Simulation summary

appearance of Ge⁺ from gas-phase GeO under electron impact (co-products: O + 2 e⁻) / CCSD(T)//ωB97X-D3(BJ) (remark: not checked against measurements) / thermochemical threshold at 0 K 14.59 eV
cyclo[CH2CHCHCHCHCH] adsorbed on Si-terminated tetragonal MoSi2(112) / rev-vdW-DF2 (remark: this method missed its lab check) / formation energy with CH4(g) and H2(g) as reference states 5.17 eV
Hf0.5Zr0.5O2:Fe (12.5 cat%) in the monoclinic P21/c phase with compensating V_O on 3.12% of sites, stress-free, one quasi-random Hf14Zr14Fe4O62 cell / DFT-r2SCAN / ε_r^S (static, mean) 19.3 / minimum principal value of the static relative permittivity tensor at fixed strain 16.6 / intermediate principal static κ at fixed strain 19.7 / largest principal static dielectric constant at fixed strain 21.5
polar orthorhombic (Pca21) HfO2 with Ta on 12.5% of the cation sites and compensating vacancies on 3.12% of the cation sites, stress-free, one quasi-random Hf27Ta4O64 cell / DFT-r2SCAN (remark: not checked against measurements) / bulk modulus (Voigt–Reuss–Hill average) 200 GPa / G_H 110 GPa
clean Ru(0001) surface, reaction benzaldehyde → C7H5O* + H* (by C-H scission), 1.01 nm² cell, gas at 10 Pa / transition-state theory on optB88-vdW//r2SCAN+rVV10 (remark: r2SCAN+rVV10 missed its lab check on sticking probabilities) / Arrhenius activation energy of the reaction from the adsorbed state at 250 °C 0.44 eV / log10(k/s⁻¹) from the adsorbed state at 250 °C 8.8 / log10(k_−1/s⁻¹) for the reverse step at 250 °C 8.1 / log10 of the reaction probability per surface collision at 250 °C 0.0
gaseous RuH(PF3)2, name: hydridobis(trifluorophosphine)ruthenium / ωB97M-V without VV10//ωB97X-D3(BJ) (remark: not checked against measurements) / mean electronic polarisability at zero frequency 12.8 Å^3
Hf0.5Zr0.5O2 in the monoclinic P21/c structure, cation sublattice 6.25% occupied by W and 3.12% vacant to compensate the dopant charge, stress-free, one quasi-random Zr15Hf14W2O64 cell / r2SCAN+rVV10 / effective number of nearest neighbors of W 6.1 / average bond length of W 1.960 Å / effective number of nearest neighbors of Hf 6.7 / average bond length of Hf 2.123 Å / effective number of nearest neighbors of Zr 6.6 / average bond length of Zr 2.135 Å
methylated a-SiO2 representing SiOCH, with surface densities of 2.8 nm⁻² for Si-CH3 and 1.4 nm⁻² for OH, inhibitor layer of butylphosphonic acid (bound by BuPO3H2 + OH* → PC4H10O3* + H2O), 1.45 nm² cell / rev-vdW-DF2//r2SCAN+rVV10 (remark: r2SCAN+rVV10 missed its lab check on layers' densities and losses; another form might fill its gaps; one patch of a glass that a learned potential made; the slab may have a lower form) / saturation density of molecules, until sites are exhausted or further molecules bind over 0.6 eV more weakly than the first 0.7 molecules per nm²
SiCl3N(CH3)2* -> SiCl2N(CH3)2* + Cl* on PtSi(011) with Si termination, in the b < a < c setting / harmonic transition-state theory on rev-vdW-DF2 (remark: this method missed its lab check on barriers) / log10(k_f/s⁻¹) at 200 °C 6.8 / log10(k_f/s⁻¹) at 300 °C 7.8 / log10(k_f/s⁻¹) at 400 °C 8.6 / 300 °C reverse rate constant per site at unit coverages, log10(k/s⁻¹) -5.2 / log10 of the reactive sticking coefficient at 300 °C -3.6
gas-phase ion-pair formation e⁻ + toluene → Ph⁺ + CH3⁻ + e⁻ / B2GP-PLYP-D3(BJ)//ωB97X-D3(BJ) (remark: not checked against measurements) / thermochemical threshold at 0 K 12.56 eV
isolated Ta atom on bare Si(100) with tilted surface dimers in p(2×2) order / DFT-PBEsol (remark: the same calculation in r2SCAN+rVV10 missed its lab check on barriers; assumes that the spin changes freely along the path) / lowest hopping diffusion barrier 2.514 eV
reaction iPr-amd* → CH3CH(CH3)NC(CH2)NCH(CH3)CH3* + H* on Si-terminated NiSi2(111), iPr-amd: N,N'-diisopropylacetamidinate / rev-vdW-DF2 (remark: this method missed its lab check) / intrinsic activation energy of the surface step, from the adsorbed reactant 0.87 eV
gaseous Lu(OH)⁺, doublet, cation of: hydroxolutetium / ωB97X-D3(BJ) / harmonic vibrational frequency of mode 1 of 4 (ascending order) 463 cm-1 / harmonic vibrational frequency of mode 2 of 4 (ascending order) 476 cm-1 / harmonic vibrational frequency of mode 3 of 4 (ascending order) 762 cm-1 / harmonic vibrational frequency of mode 4 of 4 (ascending order) 3929 cm-1
Lu2Au [Pnma], r2SCAN structure, axes b < a < c / DFT-r2SCAN / ρλ along the a axis at constant λ 44.9 ×10⁻¹⁶ Ω m² / ρ₀λ product along b (constant mean free path approximation) 25.1 ×10⁻¹⁶ Ω m² / resistivity–mean free path product for transport along c, constant-λ approximation 36.4 ×10⁻¹⁶ Ω m² / ρ·λ (constant-MFP model, with ρ taken as 3/Tr σ) 33.5 ×10⁻¹⁶ Ω m²
a-InGaZnO4 at a low density of 5.24 g/cm³, O atom (neighbours Ga at 1.81 Å (which has 4 O), Ga at 1.89 Å (4 O), In at 2.18 Å (6 O); 2.69 Å from the defect) at an O vacancy (charge +1; the missing O was bonded to 2 Ga and 1 Zn; nearest metals Ga at 1.8 Å, Ga at 1.8 Å, Zn at 2.2 Å, Ga at 3.2 Å and In at 3.4 Å) / LAK on r2SCAN geometries (remark: a learned potential made the glass; this form is never the stable one in HSE06) / integrated s spin density within the atom's PAW sphere 0.006 electrons / spin-up minus spin-down p occupancy of the atom's PAW sphere 0.062 electrons
TiO2 in the rutile structure with Ti partially replaced by Zn and Sb (1 and 2, respectively, in 8 formula units), lowest arrangement found, stress-free, space group Imm2 / r2SCAN+rVV10 (remark: not checked against measurements) / maximum displacement of oxygen atoms from their ideal sites 0.10 Å
gas-phase OH⁺ formation via e⁻ + AlF(OH)2 → AlF(OH) + OH⁺ + 2e⁻ / CCSD(T)//ωB97X-D3(BJ) (remark: not checked against measurements) / thermochemical threshold at 0 K 18.45 eV
(Ca, F) co-doped anatase TiO2 (1 Ca_Ti + 2 F_O in 8 f.u.), lowest arrangement found, stress-free / HSE06 on r2SCAN+rVV10 geometries (remark: the same calculation in r2SCAN+rVV10 missed its lab check; these methods wrongly put other TiO2 phases below rutile) / ΔE vs. rutile -136.1 meV per formula unit
Al in place of Hf paired with a vacancy of O at the 180° domain wall on (010) in polar orthorhombic (Pca21) HfO2, with the tetragonal pattern reversed and the polar layers in register, which is locally Pbca, charge +1, defect at (0, 0, 0) and (-0.25, -0.25, -0.25) of the non-polar parent's cell, 3-fold O site, one defect per 53 Å² of wall, wall moving with oxygen crossing the cation plane / r2SCAN+rVV10 (remark: not checked against measurements; the defect partly reverses its neighbours; the defect changes its form as the wall passes; a layer can be half reversed, so the wall's places are only nominal; uncorrected for its images' field, which can attract the wall) / energy barrier for the domain wall to step through the defect in the easier direction 0.826 eV / barrier to the wall stepping through the defect in the less favourable direction 0.890 eV / maximum cumulative energy rise as the domain wall passes the defect, easier direction 1.125 eV / overall energy barrier for the domain wall to pass the defect, harder direction 1.361 eV
aqueous binding of C4H4O6²⁻ to [Pb(H2O)6]²⁺ yielding [Pb(C4H4O6)(H2O)] + 5 H2O, ligand, in any protonation state: L-tartrate / ωB97M-V/C-PCM//B3LYP-D4 with no outer waters (remark: the same calculation in ωB97M-V/SMD missed its lab check) / binding constant expressed as log10 K at 25 °C 16.3
gas-phase dissociation SnMe(OH)2 → Sn(OH)2 + CH3 / ωB97M-V//ωB97X-D3(BJ) (remark: not checked against measurements) / ΔE_diss(0 K) 0.79 eV
H-terminated 4H-SiC(0001) with bilayer steps, reaction Al(CH3)3(g) + H* → Al(CH3)2* + CH4(g) (exchange with a surface group; the two bonds swap partners) at a surface C atom at a step's edge, 2.62 nm² cell / ωB97M-V//r2SCAN+rVV10 (remark: not checked against measurements) / activation energy from the adsorbed state 2.04 eV / apparent activation energy (TS relative to the separated reactants) 1.51 eV / backward barrier from the adsorbed products 2.34 eV / energetic span of the reaction path, desorption included (largest rise from any state to a later one) 2.04 eV
gas-phase reaction Rh(CO)4 → Rh(CO)3 + CO / a collision-limit estimate on PBE0-D3(BJ) (remark: not checked against measurements) / log10 of an upper bound on the high-pressure rate constant in s⁻¹ at 200 °C 7.0 / log10 of an upper bound on the high-pressure rate constant in s⁻¹ at 300 °C 9.0 / log10 of an upper bound on the high-pressure rate constant in s⁻¹ at 400 °C 10.4
the reaction Al(C2H5)(Cp)* → Al(Cp)* + C2H5* on Al-terminated γ-TiAl(110) / harmonic transition-state theory on optB88-vdW//rev-vdW-DF2 (remark: the same calculation in rev-vdW-DF2 missed its lab check on barriers; the saddle has no imaginary mode on a rigid slab) / log10(k_f/s⁻¹) at 200 °C 12.3 / log10(k_f/s⁻¹) at 300 °C 12.3 / log10(k_f/s⁻¹) at 400 °C 12.4 / 300 °C reverse rate constant per site at unit coverages, log10(k/s⁻¹) 11.3
tetragonal P42/nmc Hf0.5Zr0.5O2 with Mn substituting 9.38% of the cation sites and charge-compensating vacancies on 4.69% of the O sites, stress-free, one quasi-random Zr15Hf14Mn3O61 cell / DFT-PBEsol (remark: not checked against measurements; the tetragonal cell is distorted, and is tetragonal only on average) / mean electronic dielectric constant 5.35
gas-phase reaction Zr(OMe)4 + HF → ZrF(OMe)3 + MeOH / transition-state theory on ωB97M-V//PBE0-D3(BJ) (remark: not checked against measurements; the reactants first form a complex; the barrier from the reactants' complex may be much higher) / log10(k_obs/s⁻¹) under pseudo-first-order conditions, 100 Pa co-reactant, 400 °C 6.5
the reaction CH3C(CH3)OH* → CH3C(CH2)OH* + H* on Ni(111) / harmonic transition-state theory on optB88-vdW//rev-vdW-DF2 (remark: the same calculation in rev-vdW-DF2 missed its lab check on barriers) / log10(k_f/s⁻¹) at 200 °C 7.2 / log10(k_f/s⁻¹) at 300 °C 8.2 / log10(k_f/s⁻¹) at 400 °C 9.0 / 300 °C reverse rate constant per site at unit coverages, log10(k/s⁻¹) 4.8
gallium(III) nitride, Ag at the Ga position (Ag_Ga), charge -2 / HSE06 (partly with r2SCAN force constants) + T-matrix (remark: not checked against measurements; the defect's scattering is probably a little low; a weak resonance can come from the cell's size) / resonance frequency for phonon scattering 2.3 THz
the reaction CH3NHCH* → CH3NHC* + H* on Al/Co-terminated CoAl(110) / optB88-vdW//rev-vdW-DF2 (remark: the same calculation in rev-vdW-DF2 missed its lab check; the saddle is mainly another motion than the bond's breaking) / intrinsic activation energy of the surface step, from the adsorbed reactant 0.26 eV
CoSi2 [Fm-3m], Co on Si's site paired with one Si vacancy / DFT-r2SCAN (remark: this method missed its lab check on diffusion in compounds; its lowest form is 2 × Si vacancy plus Co interstitial) / defect formation energy (effective), E_f^eff, for the on-stoichiometry crystal at 300 °C 4.56 eV
B-doped wurtzite Ga0.75Sc0.25N with B on 12.5% of cation sites, stress-free, one quasi-random Ga30Sc12B6N48 cell, lowest unconstrained path found for polarization reversal in 48 formula units / r2SCAN+rVV10 (remark: not checked against measurements) / barrier height for polarization switching 64.3 meV per formula unit
gallium zinc oxide (amorphous, 2 Ga per 1 Zn), O atom (bonded to 2 Ga and 1 Zn; 2.84 Å from the defect) at an O vacancy (charge +2; the missing O was bonded to 3 Ga; nearest metals Ga at 2.2 Å, Ga at 2.2 Å, Ga at 2.8 Å, Ga at 3.3 Å and Zn at 3.4 Å) / LAK on r2SCAN geometries (remark: such values missed their lab check; a learned potential made the glass; includes a lasting rearrangement of the glass) / ¹⁷O quadrupole coupling constant (C_Q) 5.30 MHz